First-principles data

ZrWN2 in P-6m2
functional: DFT (PBE)
DOS within ~0.2 eV of EF: 0.389 states/eV per atom
mean Fermi velocity ⟨vF⟩: 6.139 10⁵ m/s

β-nickel monoaluminide, uniaxial strain ε = -1% along [111]
functional: DFT (PBE)
lowest optical phonon frequency at Γ (imaginary shown as negative): 288.3 cm-1